Compound; Case; Theory; N(E) within ~0.2 eV of E_F [states/eV per atom]; E_strained − E_unstrained [meV atom⁻¹]; Average in-plane stress (tensile positive) [N/m]
MoTe2; 2D slab, strained +1.6% along both in-plane axes; DFT (PBEsol); 0.254; 6.814; 1.897